Calculated properties

[LDA + Kubo-Greenwood on PBEsol geometries] Al (Fm-3m), randomly placed Co atoms on Al sites, 12.0 per 100 lattice sites, begun with parallel moments, atoms at rest, averaged over directions: residual resistivity of one spin channel alone (spin parallel to the starting moments) = 82 μΩ cm, residual resistivity of one spin channel alone (spin antiparallel to the starting moments) = 82 μΩ cm